DFT results

monoclinic HfO2 (P21/c), Lu on Hf's site next to Sn on Hf's site, charge +1, spin 1, about C1 symmetry, nucleus: Lu with 7 O at 2.19 to 2.38 Å, part of the defect, 2.23 Å from the atom with the most spin; DFT-HSE06 (remark: the isotropic part lacks core polarization); A_iso(¹⁷⁵Lu) 5.19 MHz; anisotropic ¹⁷⁵Lu hyperfine constant b (A∥ = a + 2b) 6.93 MHz